Computed values

## *BH$_{3}$ → *BH$_{2}$ + *H on Mo(110) predosed with chlorine to 5.3 atoms nm⁻², A = 1.12 nm²
harmonic transition-state theory on r2SCAN+rVV10//rev-vdW-DF2 results
remark: the same calculation in rev-vdW-DF2 missed its lab check on clean surfaces' barriers
log10 of the forward rate constant in s⁻¹ (200 °C): 10.7
log10 of the forward rate constant in s⁻¹ (300 °C): 11.2
log10 of the forward rate constant in s⁻¹ (400 °C): 11.6

## Ru(C$_{2}$H$_{5}$)(CO)$_{2}$* dissociation into Ru(CO)$_{2}$* and C$_{2}$H$_{5}$* on Ru(0001)
harmonic transition-state theory on r2SCAN+rVV10//rev-vdW-DF2 results
remark: the same calculation in rev-vdW-DF2 missed its lab check on barriers
log10 of the forward rate constant in s⁻¹ (200 °C): 3.6
log10 of the forward rate constant in s⁻¹ (300 °C): 5.4
log10 of the forward rate constant in s⁻¹ (400 °C): 6.6
log10 of the backward rate constant in s⁻¹ (300 °C, per site at unit coverages): 4.7